crystal; case; functional; remark; 0 K thermochemical threshold energy [eV]
dissociative electron attachment to gas-phase CF3CF2CHF2 yielding F⁻ and CHF2CFCF3; parent molecule: 1,1,1,2,2,3,3-heptafluoropropane; r2SCAN-D4//ωB97X-D3(BJ); not checked against measurements; 1.53
ion-pair production in the gas phase (e + NHCl → NCl⁺ + H⁻ + e); -; CCSD(T)//ωB97X-D3(BJ); not checked against measurements; 13.33
the gas-phase dissociative ionization e⁻ + TaI → Ta + I⁺ + 2 e⁻; -; CCSD(T)//ωB97X-D3(BJ); "not checked against measurements; includes a large, rough spin-orbit shift; a ground state's spin is unsure; an atom's spin-orbit lowering may be too small"; 12.54
H-atom loss on electron ionization of gaseous AsHF2 (products: AsF2⁺ + H + 2 e⁻); -; r2SCAN-D4//ωB97X-D3(BJ); not checked against measurements; 11.92
the gas-phase ion-pair formation e⁻ + InMe2(OSiMe3) → InMe(OSiMe3)⁺ + CH3⁻ + e⁻; -; r2SCAN-D4//ωB97X-D3(BJ); not checked against measurements; 8.93
gas-phase dissociative ionization e⁻ + TaO(OMe)3 → Ta(OMe)3 + O⁺ + 2 e⁻; -; B2GP-PLYP-D3(BJ)//ωB97X-D3(BJ); not checked against measurements; 21.63
dissociative electron attachment to gas-phase FeF(CO)4 yielding F⁻ and Fe(CO)4; -; ωB97M-V//ωB97X-D3(BJ); "not checked against measurements; a ground state's spin is unsure"; 0.63
gas-phase ion-pair formation e⁻ + WCl5(OEt) → WCl4(OEt)⁺ + Cl⁻ + e⁻; -; r2SCAN-D4//ωB97X-D3(BJ); not checked against measurements; 6.71